First-principles data

compound; system; theory; effective coordination number of Mg; mean bond length of Mg [Å]; effective coordination number of Zr; mean bond length of Zr [Å]; effective coordination number of O; mean bond length of O [Å]
ZrO₂ with the monoclinic P21/c structure, Mg acceptors on 3.12% of the cation sublattice, O-site vacancies (1.56%) providing charge compensation; clamped to the polar phase's (111) plane at +3% biaxial strain, in its own lowest orientation, one quasi-random Zr31MgO63 cell; r2SCAN+rVV10; 5.6; 2.115; 6.6; 2.141; 3.4; 2.138